Calculations on the reaction O-H* + Ru(EtCp)2 → O-Ru(EtCp)* + EtCpH (Ru(EtCp)2 = bis(ethylcyclopentadienyl)ruthenium) on methylated a-SiO<sub>2</sub> (SiOCH model) with 2.8 Si-CH<sub>3</sub> and 1.4 OH per nm² (A = 1.45 nm², P = 10 Pa) with transition-state theory on r2SCAN+rVV10 (remark: not checked against measurements; one patch of a glass that a learned potential made; the slab may have a lower form) yield a −k<sub>B</sub> d ln k<sub>des</sub>/d(1/T) of the gaseous product at 250 °C of 1.62 eV, a log10(ν<sub>des</sub> / s⁻¹) of the gaseous product at 250 °C of 19.2 and a log10 of the rate coefficient for desorption of the gaseous product in s⁻¹ at 250 °C of 3.7. Calculations on inward N diffusion at Al-terminated θ-CuAl<sub>2</sub>(001) (N areal density 1.4 nm⁻², from the energetically preferred site in the top 2.15 Å to that 2.15–5 Å below the surface) with RPBE + harmonic transition-state theory on rescaled rev-vdW-DF2 geometries and vibrations (remark: not checked against measurements) yield a log₁₀(k/s⁻¹) at 200 °C of 5.0, a log₁₀(k/s⁻¹) at 300 °C of 6.4 and a log₁₀(k/s⁻¹) at 400 °C of 7.4. Calculations on the band of the scissor of SiH2 bonded to Ge and Si (one mode per cell) at the reacting site before the step SiH2* → SiH* + H* (bridging neighbouring atoms of two dimers in one row (Si and Ge)) on (001)-oriented silicon (2×1 surface, bare apart from the active site) (lateral cell size 2.4 nm²) with rev-vdW-DF2 yield a band position (harmonic approximation) of 875 cm⁻¹. Calculations on H-passivated Si<sub>0.5</sub>Ge<sub>0.5</sub>(100)-2×1 (1 H/dimer atom) at an added O coverage of 0.8 atoms nm⁻² (lateral cell area of 1.23 nm²) with r2SCAN+rVV10 (remark: a rebuilt layer, which a real surface needn't reach; one random arrangement of the alloy) yield a mean Bader charge per added oxygen atom bonded to 2 Si of -1.70 e and a mean length of the O-Si bonds formed by added O with Si coordination number 2 of 1.647 Å. With GGA-PBEsol, we obtain for TlNa (P6<sub>3</sub>/mmc, #194) (geometry optimized at the r²SCAN level) a ballistic conductance per unit area across the (0001) plane of 0.0661 ×10¹⁵ S/m², a ballistic conductance per unit area across the (10-10) plane of 0.233 ×10¹⁵ S/m², a ballistic conductance per unit area across the (11-20) plane of 0.243 ×10¹⁵ S/m² and a ballistic conductance per unit area across the (10-11) plane of 0.217 ×10¹⁵ S/m². With r2SCAN meta-GGA, we obtain for an O atom (bonded to 3 In and 1 Zn; 2.66 Å from the defect) at an O vacancy (charge +2; the missing O was bonded to 2 In and 1 Zn; nearest metals In at 2.2 Å, Zn at 2.4 Å, In at 2.4 Å, In at 3.1 Å and Zn at 3.2 Å) in amorphous InGaZnO_x (In/Ga/Zn molar ratio 2/1/1) (remark: not checked against measurements; a learned potential made the glass; without the cell's charged background, about 0.2 eV higher per unit of positive charge; with the core hole its sign may differ) an O 1s XPS binding energy shift (initial-state approximation) referenced to the mean of all O sites in the defect-free film of 0.12 eV and an initial-state O 1s core-level shift (CLS) from the same atom's binding energy in the pristine structure of 0.20 eV. Calculations on the gas-phase oxidative addition of NH<sub>3</sub> to Pt(CH<sub>3</sub>)<sub>2</sub> to form PtH(CH<sub>3</sub>)<sub>2</sub>(NH<sub>2</sub>) with ωB97X-D3(BJ) yield an entropy change from separated reactants to the transition state on the singlet potential energy surface at 298 K and 1 bar of -147.4 J/(mol K) and a change in zero-point energy on going from the free reactants to the singlet transition state of -0.9 kJ mol⁻¹. Calculations on adsorbed OH on Al/Ir-terminated IrAl(110) with rev-vdW-DF2 (remark: this method missed its lab check) yield a formation energy ΔE<sub>f</sub> with respect to gaseous H<sub>2</sub>O and H<sub>2</sub> of -0.59 eV. With ωB97M-V/SMD//B3LYP-D4, we obtain for the reaction Si(OH)<sub>3</sub>-SiH<sub>3</sub> + OH⁻ (Si-Si cleavage, aqueous, Si cluster model) (no further explicit waters, etchant at 1 mol/L, associative path) (remark: this method missed its lab check; with so few waters the separated reactants lie too high, so the etchant seems too reactive) a ΔG‡ component at 25 °C from the electronic energy in vacuum of 21.6 kJ mol⁻¹, a solvation contribution to the Gibbs free energy of activation (implicit solvent, 25 °C) of 26.1 kJ mol⁻¹, a zero-point vibrational energy (ZPVE) contribution to the Gibbs energy of activation at 25 °C of -0.1 kJ mol⁻¹, a thermal enthalpy term in the activation free energy at 25 °C of -3.6 kJ mol⁻¹ and an entropy term (-TΔS) of the free energy barrier at 25 °C of 8.7 kJ mol⁻¹. Calculations on SiF2 adsorbed on Ir(111) with rev-vdW-DF2 (remark: this method missed its lab check) yield a chemisorption or physisorption energy (negative if bound) of -3.16 eV and an energy of formation from HF(g), SiH<sub>4</sub>(g) and H<sub>2</sub>(g) of -4.26 eV. Calculations on polar orthorhombic (Pca21) Hf0.5Zr0.5O2 with Sc on 6.25% of the cation sites, compensating vacancies on 1.56% of the O sites and uncompensated vacancies on 1.56% of the O sites (stress-free, one quasi-random Hf15Zr15Sc2O62 cell, single domain, axis 1 the long one and 3 along the polarization as counted from fluorite) with HSE06 hybrid DFT (remark: not checked against measurements) yield a stiffness coefficient C11 of 347 GPa, a stiffness coefficient C22 of 395 GPa, a stiffness coefficient C33 of 392 GPa, a stiffness coefficient C23 of 129 GPa, a stiffness coefficient C13 of 102 GPa and a stiffness coefficient C12 of 135 GPa. Calculations on carbon replacing oxygen next to a missing oxygen atom (CO–VO) in monoclinic ZrO<sub>2</sub> (P2<sub>1</sub>/c, #14) (charge -1, spin 1/2, on the O site with 4 Zr at a mean 2.21 Å and the O site with 3 Zr at a mean 2.09 Å, about C1 symmetry, nucleus: Zr with 6 O at 2.10 to 2.30 Å and 1 C at 2.19 Å, 6.19 Å from the atom with the most spin) with DD-PBE0 on HSE06 geometries (remark: hardly checked against measurements for such a metal; the orbital term is left out, and may be large; the isotropic part lacks core polarization) yield a ⁹¹Zr anisotropic hyperfine coupling constant b (A∥ = a + 2b) of -1.39 MHz. Calculations on gaseous Al(Me-amd)Cl2 (10 Pa in 100 Pa of N2, Me-amd: N,N'-dimethylacetamidinate) with unimolecular rate theory on ωB97M-V//PBE0-D3(BJ) (remark: this method missed its lab check on main-group rates) yield a log k upper limit (base 10, k in s⁻¹) for total one-step unimolecular decomposition at 100 °C of -22.8, a log k upper limit (base 10, k in s⁻¹) for total one-step unimolecular decomposition at 200 °C of -15.1, a log k upper limit (base 10, k in s⁻¹) for total one-step unimolecular decomposition at 300 °C of -10.0, a log k upper limit (base 10, k in s⁻¹) for total one-step unimolecular decomposition at 400 °C of -6.4 and a T(k<sub>tot</sub>,upper = 0.01 s⁻¹) for one-step unimolecular decomposition of 585 °C. With ωB97M-V//ωB97X-D3(BJ), we obtain for the IrCl + O⁺ dissociation channel of isolated IrOCl⁺ (remark: not checked against measurements) a dissociation energy D_0 of 8.65 eV. With B3LYP-D4/C-PCM with 12 explicit outer waters, we obtain for aqueous C6H4O7⁴⁻ (singlet; ligand, in any protonation state: citrate) an average hydrogen-bond number ⟨N<sub>HB</sub>⟩ (donor: solute, acceptor: outer waters) of 0.0 and an average number of hydrogen bonds accepted from outer-sphere water molecules of 13.3. Calculations on an O atom (bonded to 1 In, 1 Ga and 1 Zn at 1.83 to 2.06 Å) in amorphous InGaZnO_x (In/Ga/Zn molar ratio 2/2/1) (pristine structure from quench run 3) with HSE06 on r2SCAN geometries (remark: such values missed their lab check; a learned potential made the glass) yield an oxygen-17 quadrupolar coupling C_Q of 6.05 MHz. With RPBE, we obtain for S on the Ni site at the Σ11 (113)[1-10] symmetric tilt grain boundary in fluorite NiSi<sub>2</sub> (areal solute density 1/0.72 nm⁻²) (remark: not checked against measurements) a Rice-Wang change in cleavage work per impurity atom (negative when embrittling), impurity left in place on cleavage of -1.85 eV. With r2SCAN ΔSCF on r2SCAN+rVV10 geometries, we obtain for a surface Pt atom (bonded to 9 Pt, and to Mo of the adsorbate; 0.1 Å above the adsorbate-free surface's top heavy atom) beside the adsorbed product of the step MoO2Cl2 → MoO2Cl* + Cl* on bare Pt(111) (coverage 0.94 per nm²) (remark: its lab check passed, but had no case like this; the program warned about the relaxation's electronic state; the product may have lower forms) a Pt 4f7/2 binding energy (referenced to the Fermi level, calibrated to one measured line) of 71.58 eV, a Pt 4f7/2 binding energy shift relative to the substrate peak of 0.52 eV, a Pt 4f7/2 initial-state shift vs. the substrate line of 0.16 eV and a final-state component of the Pt 4f7/2 CLS (referenced to the substrate line) of 0.36 eV. With PBEsol on HSE06 geometries, we obtain for phosphorus replacing silicon next to interstitial carbon (P<sub>Si</sub>–C<sub>i</sub>) in 4H-SiC (P6<sub>3</sub>mc, #186) (4H polytype, charge +1, spin 1, on the hexagonal site of Si, about Cs symmetry, nucleus: Si with 4 C at 1.82 to 1.90 Å, 2.56 Å from the atom with the most spin) (remark: the isotropic part lacks core polarization) an isotropic ²⁹Si hyperfine parameter A<sub>iso</sub> of -31.0 MHz and a b(²⁹Si) (A∥ = a + 2b) of -2.97 MHz. With transition-state theory on r2SCAN+rVV10, we obtain for the reaction [C5H7O2]* + RuCpEt(CO)2 → [C5H7O2]Ru(C5H5)Et(CO)* + CO (RuCpEt(CO)2 = dicarbonyl(cyclopentadienyl)(ethyl)ruthenium) at a full inhibitor layer of acetylacetone (enol) (bound by Hacac + NH2* → C5H7O2* + NH3; 3.4 per nm²) on amorphous Si<sub>3</sub>N<sub>4</sub> surface with 4.3 NH<sub>2</sub> nm⁻² and 4.3 NH nm⁻² (A = 1.16 nm², P = 10 Pa) (remark: not checked against measurements; an unconfirmed saddle; its edge-sharing tetrahedra may be unusually reactive; one patch of a glass that a learned potential made; the slab has a lower form; with estimated vibrations) a log10(r<sub>net</sub> / s⁻¹) per site at 150 °C, competing reactions neglected of -22.2, a log10(r<sub>net</sub> / s⁻¹) per site at 250 °C, competing reactions neglected of -18.5 and a log10(r<sub>net</sub> / s⁻¹) per site at 350 °C, competing reactions neglected of -15.9. Calculations on a C atom (bonded to 3 F and C; one of 2 alike) of intact adsorbed hexafluoroacetylacetone (enol) on amorphous Al2O3 with 7.2 OH per nm² (coverage 0.90 per nm²) with r2SCAN+rVV10 (remark: one small patch, and a learned potential made the glass; the surface is metastable, as it has a lower form) yield a shortest C–F bond of 1.33 Å, a longest C-F bond distance of 1.35 Å, a r(C-C) of 1.54 Å and a height above the topmost non-hydrogen atom of the adsorbate-free surface of 2.3 Å. With scalar-relativistic r2SCAN, we obtain for a neutral Cd atom interacting with a neutral Pt atom in vacuum (lowest electronic state found, unrestricted calculation) a S² expectation value at an internuclear distance of 0.4 Å of 2.01, a S² expectation value at an internuclear distance of 0.45 Å of 2.09, a S² expectation value at an internuclear distance of 0.5 Å of 2.01, a S² expectation value at an internuclear distance of 0.6 Å of 0.00, a S² expectation value at an internuclear distance of 0.7 Å of 0.00 and a S² expectation value at an internuclear distance of 0.8 Å of 0.00. With rev-vdW-DF2//r2SCAN+rVV10, we obtain for the etch step (*Ge)2(*GeH)GeH + F(g) → (*Ge)2(*GeH)Ge• + HF(g) (F• taking H) on H/Ge(100)-(2×1) with H-Ge-Ge-H dimers (periodic slab with a lateral area of 1.28 nm²) (remark: not checked against measurements) an energy of the separated products relative to the separated reactants of -3.13 eV, an adsorbed product complex energy with respect to the isolated reactants of -3.28 eV and an E<sub>des</sub> of the gaseous product of 0.16 eV. Calculations on the gas-phase ion-pair dissociation e⁻ + TeHF → TeH⁺ + F⁻ + e⁻ with CCSD(T)//ωB97X-D3(BJ) (remark: not checked against measurements) yield a thermodynamic energy threshold E<sub>thr</sub> at 0 K of 9.06 eV. With rev-vdW-DF2, we obtain for dmap adsorbed on Ni/Si-terminated NiSi(111) precovered with 10.4 O per nm² (1.16 nm² cell, dmap: 1-dimethylamino-2-propoxide) (remark: this method missed its lab check on clean surfaces; the surface itself rearranges; the layer rearranges into a lower form than its reference; the layer has a lower arrangement that the search missed; the search may have missed a lower arrangement of the layer; may include a further rebuilding of the surface) a formation energy referenced to gas-phase CH<sub>4</sub>, H<sub>2</sub>O, NH<sub>3</sub> and H<sub>2</sub> of 1.93 eV and an adsorption energy penalty vs. the clean surface (positive = weaker binding) of -0.47 eV. With r2SCAN+rVV10, we obtain for non-polar orthorhombic (Pbcn) HfO2 with Zr on 25% of the cation sites, with the dopants filling adjacent cation planes in turn, normal to the polar phase's c axis (no external stress, supercell composition Hf<sub>24</sub>Zr<sub>8</sub>O<sub>64</sub>) a shortest edge length of the pseudo-cubic unit cell of 4.924 Å, an intermediate axis length of the pseudocubic unit cell of 5.207 Å and a maximum pseudocubic lattice parameter of 5.707 Å. With rev-vdW-DF2, we obtain for lone silver adatom on suspended monolayer 1H-TaS<sub>2</sub> with a tantalum monovacancy (remark: the same calculation in r2SCAN+rVV10 missed its lab check) a binding energy at the most stable site, relative to the free atom (positive = bound) of 3.70 eV, an E<sub>TS</sub> − E<sub>free</sub> atom for penetration through the sheet of -2.71 eV, a most favourable site energy per Ag atom relative to bulk Ag of -0.94 eV, a formation energy of the pass-through transition state, referenced to bulk Ag of 0.05 eV, a ΔE<sub>min</sub> (ref. adatom on pristine sheet) of -1.67 eV and an energy relative to an adatom on the pristine sheet at the transition state for passing through of -0.69 eV. With HSE06+rVV10 on r2SCAN+rVV10 geometries, we obtain for free-standing defect-free h-BN monolayer with one Ti adatom, at 4% biaxial tensile strain (remark: the same calculation in r2SCAN+rVV10 missed its lab check) a binding energy at the most stable site, relative to the free atom (positive = bound) of 0.90 eV and an E<sub>TS</sub> − E<sub>free</sub> atom for penetration through the sheet of 2.47 eV. With r2SCAN meta-GGA, we obtain for HfO<sub>2</sub> (polar orthorhombic Pca2₁) doped with Yb on 12.5% of the cation sublattice and charge-balanced by vacancies on 3.12% of O sites (zero stress, single Hf<sub>28</sub>Yb<sub>4</sub>O<sub>62</sub> SQS, single domain, axis 1 ∥ long axis, axis 3 ∥ P (fluorite reference)) (remark: not checked against measurements) a stiffness coefficient C11 of 348 GPa, a stiffness coefficient C22 of 389 GPa, a stiffness coefficient C33 of 395 GPa, a stiffness coefficient C23 of 132 GPa, a stiffness coefficient C13 of 111 GPa and a stiffness coefficient C12 of 143 GPa. Calculations on one F atom captured by the Si monovacancy in TiSi<sub>2</sub> (Cmcm, #63) (minimum-energy Si position, F coordination: 3 Ti + 3 Si) with r2SCAN meta-GGA yield a lowest of the three local vibrational mode energies of F (host atoms fixed) of 25 meV, a F LVM energy (middle of 3 modes, fixed host) of 42 meV and a highest vibrational mode energy ħω of F (host atoms fixed) of 42 meV. With r2SCAN+rVV10, we obtain for a free-standing (011) slab of polar orthorhombic (Pca21) Hf<sub>0.5</sub>Zr<sub>0.5</sub>O<sub>2</sub> with 8 cation layers (polar axis: c, ordering: alternate Hf/Zr planes, positive-face adsorbate: Cl⁻, negative-face adsorbate: H⁺, coverage: 1 of each per 37 Å² cell) (remark: not checked against measurements) a surface stress component parallel to the 5.25 Å lattice vector (positive = tensile) of -0.11 N/m, a surface stress ⊥ 5.25 Å cell edge (+ tensile, − compressive) of 3.67 N/m and an absolute off-diagonal component of the surface stress tensor, with one axis along the 5.25 Å cell edge of 0.03 N/m. With LAK on r2SCAN geometries, we obtain for an O atom (bonded to 3 In; 3.18 Å from the defect) at an O vacancy holding one H (charge +1; as H on metal; the missing O was bonded to 4 In; nearest metals In at 1.9 Å, In at 2.2 Å, In at 2.3 Å, In at 2.5 Å and In at 3.7 Å) in amorphous-phase In<sub>2</sub>O<sub>3</sub> (remark: such values missed their lab check; a learned potential made the glass) an oxygen-17 quadrupolar coupling C_Q of 4.57 MHz.